Computed values

| compound | system | functional | EA [eV] |
|---|---|---|---|
| SnS₂ | nanosheet, strained +1.5% along both in-plane axes | DFT-PBEsol | 5.32 |
| ordered In₀.₅Ga₀.₅Se | nanosheet, strained +3% along both in-plane axes | BLYP | 4.97 |